Computed values

the (11$\bar{2}$0) trigonal Li$_2$BaCaP$_2$ surface in P$\bar{3}$m1, #164 (d$_{slab}$ = 8.8 Å) was studied in sX-LDA, where its theoretical bandgap energy equals 1.2 eV.

Within r²SCAN+rVV10, a barium substitutional on potassium in cubic perovskite KFeF$_3$ (1 out of 8) (remark: doubtful: the cells may be in different spin or electronic states, so their differences needn't come from the stated change) is found to have a substitution energy E$_{sub}$ of -2.4 eV.

Within HSE12, the (100) tetragonal AgGa$_2$AsSe$_2$ surface in I$\bar{4}$m2, #119 (d$_{slab}$ = 8.0 Å) is found to have an ionisation energy of 4.9 eV.

Within r2SCAN meta-GGA, a neutral platinum antisite on the palladium site (site 7 of 7) in orthorhombic PtPd$_{14}$Bi in Amm2, #38 (32 atoms/cell) is found to have a mean radial displacement of the defect's first coordination shell (positive outward) of -0.002 Å and a max. displacement of host atoms of 0.036 Å.

Within mBEEF, a neutral gallium antisite on the magnesium site in trigonal MgGa$_2$SnO$_6$ in P$\bar{3}$m1, #164 (40 atoms/cell) (remark: doubtful) is found to have a theoretical largest eigenvalue gap in the neighborhood of the Fermi level of 1.961 eV.

Within r²SCAN+rVV10, a neutral germanium monovacancy (site 3 of 4) in monoclinic Ge$_4$Bi$_3$InTe$_{10}$ in Pm, #6 (36 atoms/cell) (remark: doubtful: the average over energy may be far from the value at the Fermi level itself, and can even change the other way) is found to have an electronic DOS in a window of about ±0.4 eV centered on the Fermi energy of 0.272 states/eV per atom.

An antimony substitutional on tellurium (site 4 of 7) in monoclinic Cd$_2$Hg$_4$ZnTe$_7$ in Cm, #8 (1 out of 21) was studied in HSE06 hybrid DFT, where its theoretical largest eigenvalue gap in the neighborhood of the Fermi level equals 0.387 eV and its theoretical gap between the highest occupied and lowest unoccupied levels equals 0.000 eV.

A neutral Pt vacancy (site 6 of 7) in Pt11In5 in P2/m (32-atom cell) was studied in r²SCAN+SOC, where its electronic DOS in a window of about ±0.4 eV centered on the Fermi energy equals 0.407 states/eV per atom.

Within HSEsol, a (311)-cut slab of Li$_2$O (thickness ≈ 14 Å, Na substituted for the outermost Li) is found to have an EA of 1.0 eV.

monoclinic CuAg$_3$Sb$_4$S$_8$ in Pm, #6 was studied in DFT (PBEsol) (remark: doubtful), where its average electron effective mass equals 0.55 mₑ.

A rhodium substitutional on copper (site 1 of 2) in enargite-type Cu$_3$PSe$_4$ (1 out of 12) was studied in SOGGA, where its theoretical gap between the highest occupied and lowest unoccupied levels equals 0.000 eV.

Within DFT (PBEsol), a neutral Mg vacancy in a sheet of Mg2MnI6 (36-atom cell) is found to have an E$_{vac}$ − E$_F$ of 5.5 eV.

A neutral Li vacancy (site 4 of 6) in Li3TaO4 in P2/c (48-atom cell) was studied in DFT (PBEsol) (remark: doubtful: the cell isn't fully relaxed), where its total spin magnetic moment of the cell equals 0.959 Bohr magnetons and its largest atomic spin magnetic moment equals 0.132 Bohr magnetons.

Within DFT-LDA, In4Al3P2As5 in Cm is found to have a theoretical largest eigenvalue gap in the neighborhood of the Fermi level of 0.396 eV and a theoretical gap between the highest occupied and lowest unoccupied levels of 0.396 eV.

A neutral oxygen monovacancy (site 3 of 4) in orthorhombic CdZn$_6$O$_7$ in Imm2, #44 (28-atom cell, μ$_i$ = μ$_i$(pure element)) was studied in r2SCAN meta-GGA, where its formation enthalpy equals 3.6 eV.

Within DFT (PBEsol), monoclinic Sc$_3$Pd$_2$Zn$_7$ in C2/m, #12 is found to have an electronic DOS in a window of about ±0.4 eV centered on the Fermi energy of 0.759 states/eV per atom.

Within DFT (PBEsol), a germanium substitutional on silicon in cubic SrIrSi in P2$_1$3, #198 (1 out of 8) is found to have an electronic DOS in a window of about ±0.4 eV centered on the Fermi energy of 0.589 states/eV per atom.

InGaSe2 in C2/m was studied in HSE06+D3, where its theoretical bandgap energy equals 1.5 eV.

Within DFT (PBEsol), a neutral niobium monovacancy (site 2 of 2) in monoclinic Ca$_2$Nb$_3$O$_8$ in C2/m, #12 (26-atom cell, μ$_i$ = μ$_i$(pure element)) (remark: doubtful: a missing or small moment may come from starting with too little spin, or none) is found to have a formation enthalpy of 0.5 eV.

A (001) film of YIr4Ga6 (about 9 Å thick (on the ordered crystal's own axes)) was studied in HSE06 hybrid DFT (remark: doubtful: this k-mesh is coarse for a metal), where its E$_{vac}$ − E$_F$ equals 4.5 eV.

hexagonal Mo$_4$Ni$_3$ in P6/mmm, #191 was studied in r2SCAN meta-GGA, where its E$_{form}$ equals 0.0 eV per atom.

A neutral barium monovacancy in monoclinic Ba$_2$Bi$_2$O$_2$Te$_3$ in C2/m, #12 (27-atom cell, μ$_i$ = μ$_i$(pure element)) was studied in r2SCAN meta-GGA, where its formation enthalpy equals 7.1 eV.

A neutral selenium antisite on the lead site in orthorhombic PbCd$_3$SSe$_3$ in Pmm2, #25 (32-atom cell, μ$_i$ = μ$_i$(pure element)) was studied in DFT (PBEsol), where its formation enthalpy equals 1.1 eV.

A germanium substitutional on bismuth in rhombohedral Cu$_4$BiP$_{10}$ in R3m, #160 (1 out of 4) was studied in r2SCAN meta-GGA, where its electronic DOS in a window of about ±0.4 eV centered on the Fermi energy equals 0.141 states/eV per atom.